Computed values

Formula; System; Method; Remark; Result
a-Al2O3 (7.2 OH/nm²); "surface O atom (bonded to H and Al, and to Si of the adsorbate; 0.5 Å below the adsorbate-free surface's top heavy atom) beside intact adsorbed SiBr4, surface coverage 0.90 nm⁻²"; r2SCAN+rVV10; "one small patch, and a learned potential made the glass; the surface is metastable, as it has a lower form; at best metastable, as a reacted form is lower"; "O–H bond length 0.98 angstrom; O–Al bond length 1.97 angstrom; substrate–adsorbate bond distance d(O–Si) 1.71 angstrom"
α-cristobalite SiO2(101) with 4.9 Q³ silanols/nm²; "surface O atom (bonded to H and Si, and to Nb of the adsorbate; donating an H bond to O; level with the adsorbate-free surface's top heavy atom) beside intact adsorbed Nb(OEt)5, surface coverage 0.61 nm⁻²"; r2SCAN+rVV10; -; "O–H bond length 0.97 angstrom; O–Si bond length 1.65 angstrom; substrate–adsorbate bond distance d(O–Nb) 2.38 angstrom; length of the hydrogen bond donated to oxygen, measured between H and the acceptor 2.25 angstrom"